First-principles data

crystal & space group & theory & remark & theoretical direct gap E_g^dir [eV] \\
\hline
ZnSm2BaO5 & Pnma & HSE06 hybrid DFT & 4f levels left out & 4.58 \\